r²SCAN+rVV10 gives monoclinic Sn(OH)F₃ (space group P2₁/m, No. 11) a K0 of 44 GPa.